- zeta-niobia, B replacing O (BO), Wyckoff position 8f, coordinated by 2 Nb at 1.94 Å on average, all Δμ = 0: rev-vdW-DF2 with HSE06 band edges (remark: a lower state may be missing; an unsure finite-size correction; not checked against measurements) midgap formation energy -1.89 eV, thermodynamically stable charge state at EF = E_VBM + Eg/2 5 e
- As2Se3 [C2/m], Ca on As's site, on the 4i site with 6 Se neighbours at a mean 2.68 Å, with the pure elements as reservoirs: r2SCAN+rVV10 with HSE06 band edges (remark: not checked against measurements) midgap formation energy -3.83 eV, thermodynamically stable charge state at EF = E_VBM + Eg/2 -1 e
- ZnMgO2 [Pmc2_1, No. 26], Al replacing Mg (AlMg), ordered structure, atoms exchanged with the bulk elements: rev-vdW-DF2 with HSE06 band edges (remark: not checked against measurements) midgap formation energy -2.00 eV, thermodynamically stable charge state at EF = E_VBM + Eg/2 1 e
- tetragonal lead titanium oxide, vanadium replacing Ti, chemical potentials referenced to the elemental phases: r2SCAN with HSE06 band edges (remark: not checked against measurements) midgap formation energy 2.06 eV, thermodynamically stable charge state at EF = E_VBM + Eg/2 0.00 e
- zinc-blende ZnS, Ta at an interstitial site (Ta_i), chemical potentials referenced to the elemental phases: rev-vdW-DF2 with HSE06 band edges (remark: a lower state may be missing; not checked against measurements) midgap formation energy 4.45 eV, thermodynamically stable charge state at EF = E_VBM + Eg/2 2 e
- gallium(III) phosphide (GaP), Se replacing P (SeP), chemical potentials referenced to the elemental phases: DFT-HSE06 (remark: not checked against measurements) midgap formation energy 0.13 eV, thermodynamically stable charge state at EF = E_VBM + Eg/2 1 e, formation energy at the VBM for charge state +1 -1.00 eV, formation energy at the VBM for charge state 0 1.19 eV
- hafnium zirconate (HfZrO4) [P-1, No. 2], Ce replacing Hf (CeHf), ordered structure, atoms exchanged with the bulk elements: rev-vdW-DF2 with HSE06 band edges (remark: not checked against measurements) midgap formation energy 1.09 eV, thermodynamically stable charge state at EF = E_VBM + Eg/2 0.00 e
- cristobalite-like germanium(IV) selenide [I-42d, No. 122], Li at an interstitial site (Li_i), chemical potentials referenced to the elemental phases: rev-vdW-DF2 with HSE06 band edges (remark: a lower state may be missing; not checked against measurements) midgap formation energy -1.73 eV, thermodynamically stable charge state at EF = E_VBM + Eg/2 1 e